Computed values

Within PBEsol ΔSCF on r2SCAN+rVV10 geometries, a surface Al atom (bonded to F and 4 O, and to O of the adsorbate; 1.8 Å below the adsorbate-free surface's top heavy atom) beside intact adsorbed MeOH on amorphous Al2O3 surface at a coverage of 7.2 F atoms per nm² (surface coverage 0.90 nm⁻²) (remark: its lab check passed, but had no case like this; one small patch, and a learned potential made the glass; the surface is metastable, as it has a lower form; its calibration, in a metal, may not carry over) is found to have a binding energy E_b of the aluminum 2p3/2 level with respect to the vacuum level of the surface without adsorbates (calibrated to one measured line) of 81.60 eV.